Simulation summary

* diamond cubic Si, substitutional platinum adjacent to a hydrogen interstitial, charge 0, spin 1/2, about Cs symmetry, nucleus: Si with 4 Si at 2.35 to 2.36 Å, 5.94 Å from the atom with the most spin, mean of 2 alike: HSE06 (remark: the isotropic part lacks core polarization) Si-29 contact hyperfine constant -20.7 MHz, anisotropic HF interaction constant b for ²⁹Si (defined by A∥ = a + 2b) -4.39 MHz